Task: estimate the PBE result for rhombohedral BaTiO3 (R3m).
Answer: total-energy difference E − E_Amm2 -0.41 meV/atom

Task: estimate the PBEsol result for Ba2BiTaO6 (R-3).
Answer: total-energy difference E − E_Amm2 -124.1 meV/atom

Task: estimate the MACE-MPA-0 (machine-learned potential) result for BaSrZr2O6 (P4/mmm, #123).
Answer: total-energy difference E − E_Amm2 0.95 meV/atom